KAgCu6O4 (No. 166) by GGA-PBEsol (remark: doubtful: the cell and its end members may not have kept one structure) → excess enthalpy over a mechanical mixture of R-3m AgCu3O2 and R-3m KCu3O2 30.27 meV/atom